Q: What does GGA-PBE give for PdNiGeSi (P21/m)?
A: The density of states within about 0.4 eV of the Fermi level is 0.340 states/eV per atom.